Calculated properties

## Ti3InN (R-3m), Se substituting for N, 1 in 7
GGA-PBEsol results
remark: doubtful: the moment doesn't fit the electron count, so bands are partly filled on this k-mesh
total spin magnetic moment of the cell: 0.634 Bohr magnetons
largest local magnetic moment (spin contribution): 0.029 Bohr magnetons

## Pt4PdZn5(110) surface (P4/mmm), 8.0 Å film
HSE results
remark: doubtful
density of electronic states g(E) within roughly 0.2 eV on either side of the Fermi level: 0.290 states/eV per atom

## LiCd2GaS4 (I-42m), neutral Ga vacancy defect, 32-atom cell
HSE results
theoretical max. energy gap near E_F: 1.742 eV
theoretical E_LUMO − E_HOMO: 0.923 eV
total spin magnetic moment of the cell: 3 Bohr magnetons
largest local magnetic moment (spin contribution): 0.410 Bohr magnetons

## CdAl4As4Se (R3m), Ge atom occupying an As lattice site (site 1 of 4), 1 in 16
HSE results
remark: doubtful: a missing or small moment may come from starting with too little spin, or none
theoretical max. energy gap near E_F: 1.572 eV
theoretical E_LUMO − E_HOMO: 0.000 eV
total spin magnetic moment of the cell: 0.000 Bohr magnetons
largest local magnetic moment (spin contribution): 0.000 Bohr magnetons

## Ta2W9Mo (I4/mmm), neutral W vacancy defect (site 1 of 4), 24-atom cell
r²SCAN results
mean outward NN displacement Δr around the defect: -0.042 Å
largest displacement of a host atom: 0.116 Å

## Sn2PSe2 (C2/m)
rev-vdW-DF2 results
volume: 24.5 Å3/atom

## TaMoN2 (P-6m2), (11-20) surface, 7.2 Å film
GGA-PBEsol results
density of electronic states g(E) within roughly 0.2 eV on either side of the Fermi level: 0.556 states/eV per atom

## AmCl3 (P63/m), (0001) surface, 6.2 Å film
GGA-PBEsol results
remark: doubtful
density of electronic states g(E) within roughly 0.2 eV on either side of the Fermi level: 2.167 states/eV per atom
spin polarisation of the electronic states near the Fermi level: 100 %

## Fe6Ga (R-3m)
GGA-PBEsol results
E_f: -0.07 eV atom⁻¹

## TaIrSi (Pnma), (001) surface, 7.3 Å film
r²SCAN results
E_vac − E_F: 4.66 eV

## CsAgBiCl6 (C2)
SevenNet-0 (machine-learned potential) results
E_f: -1.15 eV atom⁻¹

## Ba6SiGeO2 (I-42m)
LDA results
remark: doubtful: it includes the strain energy of another functional's geometry
Ba3GeO–Ba3SiO mixing energy (I4/mcm endmembers as reference): 0.604 meV per atom

## Co3Pd2Ni3 (P3m1), Ag atom occupying a Ni lattice site (site 3 of 3), 16.7% Ag
GGA-PBEsol results
unit-cell parameter a: 2.594 Å
c: 16.57 Å
⟨d⟩ from the doped site to its 12 NNs: 2.666 Å
relative change in volume per atom: 3.462 %

## Y5Pd4In(110) surface (P4/mmm), 9.9 Å film
r²SCAN results
mean nearest-neighbour distance: 2.900 Å
slab thickness between the outermost nuclei: 7.679 Å
shortest interatomic distance: 2.788 Å

## CrPd14Te (P4/mmm), neutral Cr on the Pd site (site 4 of 5), 32-atom cell
GGA-PBEsol results
density of electronic states g(E) within roughly 0.4 eV on either side of the Fermi level: 1.150 states/eV per atom
spin polarisation of the electronic states near the Fermi level: 23.32 %
total spin magnetic moment of the cell: 8.835 Bohr magnetons
largest local magnetic moment (spin contribution): 2.923 Bohr magnetons

## YSc2Al6 (P6/mmm)
LDA results
remark: doubtful: it includes the strain energy of another functional's geometry
E_f: -0.51 eV atom⁻¹

## Si2GeSn (P-3m1)
HSE results
theoretical max. energy gap near E_F: 0.492 eV
theoretical E_LUMO − E_HOMO: 0.492 eV

## IrPTe (Pca21), Se atom occupying a P lattice site, 1 in 8
HSE results
remark: doubtful: it includes the strain energy of another functional's geometry
substitution energy E_sub: 1.46 eV

## BaMgCu2 (R-3m)
r²SCAN results
density of electronic states g(E) within roughly 0.4 eV on either side of the Fermi level: 0.513 states/eV per atom

## CoNi4Al5 (C2/m)
GGA-PBEsol results
theoretical bandgap energy: 0.00 eV

## Rb2PoBr6 (Fm-3m)
DD-RSH-CAM results
theoretical max. energy gap near E_F: 4.359 eV
theoretical E_LUMO − E_HOMO: 4.359 eV

## Sc5Sn2Sb (I4/mcm)
v2-sregTM results
remark: doubtful: the average over energy may be far from the value at the Fermi level itself, and can even change the other way
density of electronic states g(E) within roughly 0.4 eV on either side of the Fermi level: 1.131 states/eV per atom

## Mg2TiAu3(101) surface (P4/mmm), 6.0 Å film
GGA-PBEsol results
remark: doubtful
density of electronic states g(E) within roughly 0.2 eV on either side of the Fermi level: 0.597 states/eV per atom
spin polarisation of the electronic states near the Fermi level: 6.00 %

## B1 SrS(001) surface, 12.0 Å film
AM05 results
theoretical E_g (direct): 2.574 eV
expt.: bulk SrS (NaCl type, Fm-3m): smallest direct gap 4.83 eV (single crystal, 2 K, direct gap at X point)

## LuOBr (R-3m), sheet, 1 layer
rVV10 results
CBM effective mass: 0.94 m0

## ThCrS3(100) surface (Pnma), 14.2 Å film
GGA-PBEsol results
remark: not the ground state
mean nearest-neighbour distance: 2.443 Å
slab thickness between the outermost nuclei: 13.20 Å
shortest interatomic distance: 2.322 Å

## NbRhCuIn(110) surface (F-43m), 4.4 Å film
PET-OMat-S (machine-learned potential) results
surface formation energy: 1.37 J/m^2

## SrPd6Si4 (P-6m2)
r²SCAN results
density of electronic states g(E) within roughly 0.4 eV on either side of the Fermi level: 0.358 states/eV per atom

## TaZn2Ga4 (I4/mmm)
r²SCAN+D3(BJ)-ATM results
density of electronic states g(E) within roughly 0.4 eV on either side of the Fermi level: 0.335 states/eV per atom

## CoPtCu(100) surface (I4mm), 5.3 Å film
HSE results
E_vac − E_F: 4.75 eV

## Ti2Ru3Al (P4/mmm), (101) surface, 8.6 Å film
r²SCAN results
E_vac − E_F: 3.56 eV

## SnZnTe2 (P63mc)
evGW0@PBEsol results
theoretical bandgap energy: 0.48 eV